First-principles data

Compound  Space group  Case  Functional  Result
orthorhombic Ti13Si3  Pmm2, No. 25  Vac(Si)^{×} defect (site 1 of 3), 32-atom simulation cell  DFT-PBEsol  electronic density of states near the Fermi level (within about 0.4 eV) 1.080 states/eV per atom
cubic vanadium (V)  Pm-3n, No. 223  (0 0 1) surface plane, 4.1 Å thin film  r²SCAN+D3(BJ)-ATM  electronic density of states near the Fermi level (within about 0.2 eV) 1.721 states/eV per atom